{"compound": "orthorhombic NbTi5Si6", "space_group": "Immm", "system": "neutral C_i defect, 24-atom supercell, referenced to the pure elements", "method": "PET-MAD-S 1.6 (machine-learned potential)", "ΔE_f [eV]": 1.16}